tetragonal FeW6P2 (P-4m2)
functional: r2SCAN
net magnetization: 0.00 μ_B/atom

orthorhombic FeCdTe2 (Pmc2_1)
functional: r2SCAN+rVV10
net magnetization: 0.00 μ_B/atom

rhombohedral VOBr (R-3)
functional: PBE
net magnetization: 0.67 μ_B/atom

half-Heusler BiPdGd
functional: PBE
net magnetization: 0.00 μ_B/atom

orthorhombic Li2SO4 (Cmcm)
functional: PBE
net magnetization: 0.00 μ_B/atom

orthorhombic AgRbS (Cmcm)
functional: r2SCAN
net magnetization: 0.00 μ_B/atom

tetragonal ordered Na0.5Li0.5In0.5Ga0.5Te2 (I-4)
functional: r2SCAN+rVV10
net magnetization: 0.00 μ_B/atom

Cs2SiF6 (Fm-3m)
functional: r2SCAN+rVV10
net magnetization: 0.00 μ_B/atom

rhombohedral RhCo3Fe3As (R-3m)
functional: r2SCAN
net magnetization: 1.95 μ_B/atom

tetragonal CuMnSr2Si2 (P4/nmm)
functional: r2SCAN
net magnetization: 0.00 μ_B/atom

TlYAgTe4 (P4/nmm)
functional: r2SCAN+rVV10
net magnetization: 0.00 μ_B/atom

La4Ni3O12 (R-3)
functional: r2SCAN+U
remark: the magnetic order is undecided
net magnetization: 0.00 μ_B/atom

Li2SiAs2 (Fdd2)
functional: r2SCAN
net magnetization: 0.00 μ_B/atom

monoclinic PdHgRb2F6 (P2_1/c)
functional: r2SCAN
net magnetization: 0.00 μ_B/atom

hexagonal ReO3 (P6/mmm)
functional: PBE
net magnetization: 0.08 μ_B/atom

K3GaO3 (C2/m)
functional: r2SCAN+rVV10
net magnetization: 0.00 μ_B/atom

OsCl4 (I4/mmm)
functional: r2SCAN+rVV10
net magnetization: 0.00 μ_B/atom

trigonal MgY3H4 (P-3m1)
functional: PBE
net magnetization: 0.00 μ_B/atom

orthorhombic Li2NH (Pnma)
functional: PBE
net magnetization: 0.00 μ_B/atom

Y2CF2 (P-3m1)
functional: r2SCAN
net magnetization: 0.00 μ_B/atom

tetragonal Ir4Rh2Os5Ta9 (I-4)
functional: PBE
net magnetization: 0.00 μ_B/atom

rhombohedral VLiI3 (R-3)
functional: r2SCAN+rVV10
net magnetization: 0.60 μ_B/atom

tetragonal NdOI (P4/nmm)
functional: PBE
remark: 4f moments left out
net magnetization: 0.00 μ_B/atom

orthorhombic CdPbSe2 (Pnma)
functional: r2SCAN+rVV10
net magnetization: 0.00 μ_B/atom